Computed values

crystal  case  method  remark  result
zinc- and hafnium-codoped wurtzite GaN, with 16.7% and 16.7% of cation sites occupied, respectively  (0001) film at 0% biaxial strain, one quasi-random Ga32Zn8Hf8N48 cell  r2SCAN+rVV10  the same calculation in HSE06 missed its lab check  calculated band gap (counting any defect levels) 1.68 eV
polar orthorhombic (Pca21) ZrO2 with Ge on 6.25% of the cation sites  (111) film at -1% biaxial strain, one quasi-random Zr30Ge2O64 cell, lowest unconstrained path found for polarization reversal in 32 formula units  HSE06 on r2SCAN+rVV10 geometries  -  calculated band gap (at the transition state) 5.50 eV